Simulation summary

When a free-standing [100] nanowire (d = 1.57 nm) of TiSi2 (space group Fddd) (with a the shortest axis and c the longest, 66 atoms per repeat, as Ti22Si44, 300 K, current along the wire) is calculated with RPBE on rescaled r²SCAN geometries (remark: not checked against measurements; partly reconstructed from the ideal cut), the G_ball is 10.6 G₀, the Sharvin conductance per unit area is 0.417 ×10¹⁵ S/m², the bulk-normalized ballistic conductance per area is 0.631 and the conductivity normalised by its bulk value at the same constant τ is 0.298. We ran RPBE on rescaled r²SCAN geometries on a free-standing [0001] nanowire (d = 0.97 nm) of Pd2Al3 (space group P-3m1) (24 atoms per repeat, as Al14Pd10, 300 K, current along the wire) (remark: not checked against measurements) and found that its ballistic conductance at -0.2 eV relative to the Fermi level is 6.22 G₀, its ballistic conductance at -0.1 eV relative to the Fermi level is 6.59 G₀, its ballistic conductance at +0.1 eV relative to the Fermi level is 6.24 G₀ and its ballistic conductance at +0.2 eV relative to the Fermi level is 6.02 G₀. We ran PBEsol on rescaled r²SCAN geometries on a free-standing [100] nanowire (d = 0.45 nm) of ZrN (space group Fm-3m) (6 atoms per repeat, as Zr3N3, 300 K, current along the wire) (remark: not checked against measurements; run without spin, though it may be magnetic) and found that its G_ball is 1.44 G₀, its Sharvin conductance per unit area is 0.720 ×10¹⁵ S/m², its bulk-normalized ballistic conductance per area is 0.680 and its conductivity normalised by its bulk value at the same constant τ is 0.345. When a free-standing [0001] nanowire (d = 1.34 nm) of TaN (space group P-6m2) (38 atoms per repeat, as Ta19N19, 300 K, current along the wire) is calculated with r2SCAN (remark: not checked against measurements; a lower magnetic state may have been missed; magnetic here, unlike the bulk, perhaps spuriously), the ballistic conductance at -0.2 eV relative to the Fermi level is 4.80 G₀, the ballistic conductance at -0.1 eV relative to the Fermi level is 4.67 G₀, the ballistic conductance at +0.1 eV relative to the Fermi level is 5.91 G₀ and the ballistic conductance at +0.2 eV relative to the Fermi level is 6.29 G₀. We ran r2SCAN on a free-standing [0001] nanowire (d = 0.65 nm) of Re (space group P6_3/mmc) (10 atoms per repeat, 300 K, current along the wire) (remark: not checked against measurements) and found that its ballistic conductance at -0.2 eV relative to the Fermi level is 6.32 G₀, its ballistic conductance at -0.1 eV relative to the Fermi level is 5.94 G₀, its ballistic conductance at +0.1 eV relative to the Fermi level is 6.01 G₀ and its ballistic conductance at +0.2 eV relative to the Fermi level is 6.04 G₀. We ran PBEsol on rescaled r²SCAN geometries on a free-standing 0.61 nm diameter [10-10] nanowire of Ni2Al3 (space group P-3m1) (15 atoms per repeat, as Al9Ni6, 300 K, current along the wire) (remark: not checked against measurements; very sensitive to the Fermi level) and found that its G_ball is 2.15 G₀, its Sharvin conductance per unit area is 0.571 ×10¹⁵ S/m², its bulk-normalized ballistic conductance per area is 0.944 and its conductivity normalised by its bulk value at the same constant τ is 0.781. When a free-standing [110] nanowire (d = 0.58 nm) of Nb3Al (space group Pm-3n) (11 atoms per repeat, as Al3Nb8, 300 K, current along the wire) is calculated with RPBE on rescaled r²SCAN geometries (remark: not checked against measurements; partly reconstructed from the ideal cut; functionals differ widely on its moments; very sensitive to the Fermi level), the ballistic conductance at -0.2 eV relative to the Fermi level is 0.969 G₀, the ballistic conductance at -0.1 eV relative to the Fermi level is 0.665 G₀, the ballistic conductance at +0.1 eV relative to the Fermi level is 1.42 G₀ and the ballistic conductance at +0.2 eV relative to the Fermi level is 1.22 G₀. When a free-standing [2-1-10] nanowire (d = 1.16 nm) of Cu2Al3 (space group P-3m1) (30 atoms per repeat, as Al18Cu12, 300 K, current along the wire) is calculated with RPBE on rescaled r²SCAN geometries (remark: not checked against measurements; functionals differ widely on its moments), the G_ball is 7.90 G₀, the Sharvin conductance per unit area is 0.555 ×10¹⁵ S/m², the bulk-normalized ballistic conductance per area is 0.912 and the conductivity normalised by its bulk value at the same constant τ is 0.607. When a free-standing 1.21 nm diameter [110] nanowire of Ru2Al3 (space group I4/mmm) (37 atoms per repeat, as Al22Ru15, 300 K, current along the wire) is calculated with PBEsol on rescaled r²SCAN geometries (remark: not checked against measurements; functionals differ widely on its moments), the G_ball is 5.23 G₀, the Sharvin conductance per unit area is 0.353 ×10¹⁵ S/m², the bulk-normalized ballistic conductance per area is 0.682, the conductivity normalised by its bulk value at the same constant τ is 0.292 and the G↑/(G↑ + G↓) in the ballistic limit (↑ = majority spin) is 51 %.